DFT results

Formula; Space group; Functional; Calculated smallest direct gap [eV]
BiSc5Se6Te3; P3m1, No. 156; optB88-vdW; 1.039